Simulation summary

Ti3Mo [Fm-3m]
functional: DFT-PBEsol
remark: doubtful: the cell and its end members may not have kept one structure
mixing enthalpy (reference states: Mo and Ti, both in space group Im-3m): -78.71 meV per atom